compound	case	method	remark	result
amorphous Al$_2$O$_3$ network	reaction Al-O + HCl → Al-Cl + H-O of one molecule with one Al-O bond, for one 1.77 Å Al–O bond chosen for its low-energy transition state, attacked Al coordinated by 4 O, leaving O by 3 Al, Al–O–Al angles 91° and 138° to that bond	PBE0-D3(BJ) on r2SCAN+rVV10 geometries	not checked against measurements; a learned potential made the glass; other bonds change too; the search is unsure in glasses with a metal	energy of the unreacted molecule adjacent to the bond vs. the isolated molecule and guest-free glass 0.37 eV
oxygen vacancy near the a-Al$_2$O$_3$/a-InGa$_3$Zn$_2$O$_8$ interface	2.3 Å into the amorphous InGa3Zn2O8 from interface 2, total charge 0, reaction: the O vacancy + H2 → 2 H on its cations	DFT (r2SCAN)	one path at one site in one model; only H's modes are counted, with one too many at the saddle; not checked against measurements	ZPE correction to the forward barrier (H) -0.001 eV; ΔZPE of the forward barrier for D -0.001 eV; ΔZPE of the reverse barrier with hydrogen 0.001 eV; zero-point correction to the reverse barrier with deuterium 0.001 eV; ΔE$_{ZPE}$ (reaction, H) -0.002 eV; reaction-energy shift from zero-point motion for ²H -0.002 eV